DFT results

Crystal, Space group, Case, Theory, Result, experiment
α-TiNBr, Pmmn, -, rev-vdW-DF2, density 4.28 g/cm³; energy above competing phases -18 meV/atom, -
Na2GaAlSn4, P21, -, r2SCAN, density 4.72 g/cm³; energy above competing phases -2 meV/atom; cohesive energy 2.89 eV/atom, -
hexagonal terbium antimonide, #194, without spin polarization, r²SCAN+rVV10, density 7.75 g/cm³; states at Fermi level 0.125 per eV per atom, -
tetragonal CdMn2O4Zn, #82, -, r²SCAN+U, density 5.38 g/cm³; energy above competing phases 42 meV/atom, -
PtBe4Al, P-6m2, -, r2SCAN, density 6.50 g/cm³; energy above competing phases 137 meV/atom; cohesive energy 4.43 eV/atom; states at Fermi level 0.11 per eV per atom, -
rhombohedral Sb2SnTe4, #166, -, r²SCAN+rVV10, density 6.37 g/cm³; energy above competing phases 1 meV/atom; cohesive energy 2.90 eV/atom, "Sb2SnTe4 (trigonal, R-3m): density = 6.493 g/cm³ (calculated from lattice parameters)"
monoclinic MoNbSi6Ta, #3, -, r2SCAN, density 7.05 g/cm³; energy above competing phases 24 meV/atom; cohesive energy 5.79 eV/atom; states at Fermi level 0.28 per eV per atom, -
monoclinic Ca2CrO12Re2, #15, -, r2SCAN, density 4.88 g/cm³; energy above competing phases 35 meV/atom; cohesive energy 5.60 eV/atom, -
K3NaSn, I-43m, -, r2SCAN, density 1.52 g/cm³; energy above competing phases 53 meV/atom; cohesive energy 1.49 eV/atom; states at Fermi level 0.32 per eV per atom, -
cubic O12PbRe4, #229, -, r2SCAN, density 8.60 g/cm³; energy above competing phases 45 meV/atom; cohesive energy 5.61 eV/atom; states at Fermi level 0.23 per eV per atom, -
cubic BeS4Zn3, #215, -, r2SCAN, density 3.81 g/cm³; energy above competing phases 20 meV/atom; cohesive energy 3.53 eV/atom, -
rhombohedral ordered RuSe0.5S1.5, #148, -, r2SCAN, density 6.67 g/cm³; energy above competing phases 45 meV/atom; cohesive energy 4.60 eV/atom, -